{"formula": "Al substituting for Ru at the asymmetric 35.4° grain boundary (1 -4 1)/(-11 -4 5) (Σ27) in CsCl-type RuAl", "case": "lowest arrangement found, 3.53 antisite atoms per nm²", "xc": "r2SCAN", "remark": "not checked against measurements", "mean energy change per antisite atom on segregation from a substitutional site in bulk RuAl (negative if bound) [eV]": -0.97}